DFT results

a-SiO2 (4.1 OH/nm²), reaction (O)2SiH(NMe2)* + H2O → (O)2SiH(OH)* + HNMe2 (co-reactant's ligand exchange; following O-H* + SiH(NMe2)3 → O-SiH(NMe2)2* + HNMe2 and then O-H* + O-SiH(NMe2)2* → (O)2SiH(NMe2)* + HNMe2; the grafted Si is bonded to two O of the surface), in-plane supercell area of 1.45 nm² by transition-state theory on HSE06-D3(BJ)//r²SCAN+rVV10 (remark: r2SCAN+rVV10 missed its lab check on barriers; one patch of a glass that a learned potential made) => log10(r/s⁻¹) per free site from the gas at 1 Torr and 100 °C -2.0, log10(r/s⁻¹) per free site from the gas at 1 Torr and 200 °C -1.3, log10(r/s⁻¹) per free site from the gas at 1 Torr and 300 °C -0.8, log10(r/s⁻¹) per free site from the gas at 1 Torr and 400 °C -0.5, log10 of the rate constant (s⁻¹) for reaction from the adsorbed state at 100 °C 2.8, log10 of the rate constant (s⁻¹) for reaction from the adsorbed state at 200 °C 4.7